At the r2SCAN with HSE06's shift level, amorphous Ge19Sn5Se76 (remark: a learned potential made the glass) shows an optical constant n at 1550 nm of 2.528.
According to r2SCAN with HSE06's shift, amorphous As35In17Se48 (remark: a learned potential made the glass) has an optical constant n at 1550 nm of 3.078.
According to r2SCAN with HSE06's shift, amorphous Si34Se66 (remark: a learned potential made the glass) has an optical constant n at 1550 nm of 2.099.
According to r2SCAN with HSE06's shift, amorphous Sb21Ga20Se49Te10 (remark: a learned potential made the glass) has an optical constant n at 1550 nm of 3.097.
According to r2SCAN with HSE06's shift, non-crystalline Ge₄₇In₁₃Te₄₀ (remark: a learned potential made the glass) has an optical constant n at 1550 nm of 4.769.
At the r2SCAN with HSE06's shift level, non-crystalline P₉Te₆₅Se₂₆ (remark: a learned potential made the glass) shows an optical constant n at 1550 nm of 4.424.
According to r2SCAN with HSE06's shift, amorphous Sb12Te75Se13 (remark: a learned potential made the glass) has an optical constant n at 1550 nm of 4.760.
At the r2SCAN with HSE06's shift level, non-crystalline Si₂₆Ge₂₅Te₂₅Se₂₄ (remark: a learned potential made the glass) shows an optical constant n at 1550 nm of 3.275.
According to r2SCAN with HSE06's shift, non-crystalline As₃₁Sb₂₆S₂₅Se₁₈ (remark: a learned potential made the glass) has an optical constant n at 1550 nm of 3.315.
At the r2SCAN with HSE06's shift level, non-crystalline As₂₃Te₆₈S₉ (remark: a learned potential made the glass) shows an optical constant n at 1550 nm of 4.521.
According to r2SCAN with HSE06's shift, non-crystalline Sb₁₃Te₇₆Se₁₁ (remark: a learned potential made the glass) has an optical constant n at 1550 nm of 4.733.
According to r2SCAN with HSE06's shift, amorphous Sb45Ge25Te16Se14 (remark: a learned potential made the glass) has an optical constant n at 1550 nm of 5.310.